Calculated properties

DFT-r2SCAN predicts that AlOF (Pmn21) has a net spin moment of 0.0 μB per atom. r²SCAN0 predicts that orthorhombic CaHgO2 (Cmcm) has a net spin moment of 0.0 μB per atom. DFT-r2SCAN predicts that orthorhombic ScIrSe3 (Pnma) has a net spin moment of 0.0 μB per atom. DFT-r2SCAN predicts that Hf2Fe3Co (P63/mmc) has a net spin moment of 1.2 μB per atom. DFT-r2SCAN gives trigonal Mg6Cr2S9 (P-31m) (remark: the magnetic order is undecided) a net spin moment of 0.4 μB per atom. DFT-r2SCAN predicts that triclinic RuNbO5 (P-1) has a net spin moment of 0.0 μB per atom. DFT-r2SCAN predicts that hexagonal ScRhSn (P-62m) has a net spin moment of 0.0 μB per atom. DFT-r2SCAN gives orthorhombic BaSrHf2O6 (Pmn21) a net spin moment of 0.0 μB per atom. DFT-r2SCAN gives Ti2AuN MAX phase a net spin moment of 0.0 μB per atom. r²SCAN+rVV10 predicts that trigonal AlSi4P (P3m1) has a net spin moment of 0.0 μB per atom. DFT-r2SCAN gives rhombohedral Hf2IrAl3 (R-3m) a net spin moment of 0.0 μB per atom. DFT-PBEsol gives ScW2C3 (P-6m2) a net spin moment of 0.0 μB per atom.